Crystal & Space group & Theory & Lowest photon energy with direct absorption coefficient α_dir ≥ 1 μm⁻¹ [eV] & Calculated absorption onset relative to the band gap [eV] & Lowest photon energy with direct absorption coefficient α_dir ≥ 10 μm⁻¹ [eV] & Direct optical absorption coefficient α at λ = 589 nm [per μm] & Maximum theoretical PV efficiency for a 0.5-micrometer-thick absorber (direct absorption only) [%] \\
\hline
CoAu3(NH3)6(CN)6·2H2O & P-1 & r²SCAN+rVV10 shifted to the HSE06 gap & 3.75 & 0.10 & 4.01 & 0.00 & 0.5 \\
tetragonal adamantane (C10H16) & - & r²SCAN+rVV10 shifted to the HSE06 gap & 7.09 & 0.56 & 8.08 & 0.00 & 0.0 \\
orthorhombic AgYCaS3 & Cmcm, orthorhombic & r²SCAN shifted to the HSE06 gap & 2.94 & 0.37 & 3.80 & 0.00 & 4.7 \\
triclinic C10H14B2CdCl4N2O4 & P-1, triclinic & r²SCAN+rVV10 shifted to the HSE06 gap & 4.21 & 0.09 & 4.58 & 0.00 & 0.0 \\
Rb2ZrF6 & Cmcm & r²SCAN shifted to the HSE06 gap & 8.27 & 0.11 & 8.96 & 0.00 & 0.0 \\
γ-zinc phosphate & - & r²SCAN shifted to the HSE06 gap & 6.83 & 1.16 & 7.49 & 0.00 & 0.0 \\
K2NaNpBr6 & P21/c & r²SCAN+rVV10 shifted to the HSE06 gap & 4.90 & 1.11 & 5.03 & 0.00 & 0.0 \\
monoclinic Nb4Ag2O11 & Cc, monoclinic & r²SCAN shifted to the HSE06 gap & 3.79 & 0.15 & 3.97 & 0.00 & 0.4 \\
monoclinic ZnTl2Cs2F6 & C2/m, monoclinic & r²SCAN shifted to the HSE06 gap & 5.10 & 0.36 & 5.44 & 0.00 & 0.0 \\
triclinic CrNaF6 & P-1, triclinic & r²SCAN+U shifted to the HSE06 gap & 2.92 & 0.11 & 4.58 & 0.00 & 2.9 \\
rhombohedral U3CeRb2O12 & R-3m, rhombohedral & r²SCAN shifted to the HSE06 gap with spin–orbit coupling & 3.44 & 0.22 & 3.96 & 0.00 & 1.6 \\
monoclinic C13H17FO2 & C2, monoclinic & r²SCAN+rVV10 shifted to the HSE06 gap & 5.26 & 0.00 & 5.29 & 0.00 & 0.0 \\
monoclinic FeMgTlCl5 & C2/c, monoclinic & r²SCAN+U+rVV10 shifted to the HSE06 gap & 4.04 & 0.39 & 5.69 & 0.00 & 0.1 \\
triclinic HfSrLi2Cl8 & P-1, triclinic & r²SCAN+rVV10 shifted to the HSE06 gap & 5.24 & 0.28 & 5.61 & 0.00 & 0.0 \\
K2Li2SiO4 & P-1 & r²SCAN shifted to the HSE06 gap & 6.77 & 0.87 & 7.41 & 0.00 & 0.0 \\
triclinic Np2LiKCl8 & P-1, triclinic & r²SCAN+rVV10 shifted to the HSE06 gap & 3.41 & 0.07 & 3.87 & 0.00 & 1.6 \\